DFT results

r2SCAN-L run on Y4As3Te [P63/mmc], neutral As vacancy (site 2 of 2), 48-atom cell finished: density of states within about 0.4 eV of the Fermi level = 0.318 states/eV per atom
r2SCAN meta-GGA run on Sc4SbS3 [P6_3/mmc] finished: density of states within about 0.4 eV of the Fermi level = 0.468 states/eV per atom
rev-vdW-DF2 run on SnAu2Ti [P4/mmm] finished: density of states within about 0.4 eV of the Fermi level = 0.702 states/eV per atom
HSE06 hybrid DFT run on La2AlSi [Pmc21], neutral Al vacancy, 32-atom cell finished: density of states within about 0.4 eV of the Fermi level = 0.751 states/eV per atom
SG4 run on In8AuNi3 [Ibam] finished: density of states within about 0.4 eV of the Fermi level = 0.472 states/eV per atom
r2SCAN+D3(BJ) run on cubic spinel Rh2CuO4, neutral missing Rh atom (v_Rh), supercell of 28 atoms finished: density of states within about 0.4 eV of the Fermi level = 0.656 states/eV per atom, spin polarisation near the Fermi level = -29.93 %, net spin moment of the cell = 4.919 μB, largest spin moment on one atom = 0.422 μB
r2SCAN meta-GGA run on NbTa2TiC3 [R3m], neutral Ta on the Nb site (Ta_Nb), supercell of 28 atoms finished: density of states within about 0.4 eV of the Fermi level = 0.453 states/eV per atom
r2SCAN meta-GGA run on Pd2MoGe3 [Pmc2_1] finished: density of states within about 0.4 eV of the Fermi level = 0.294 states/eV per atom